With hybrid DFT (HSE06), we obtain for LaTiNbO6 (P-31c) a computed bandgap energy of 5.11 eV.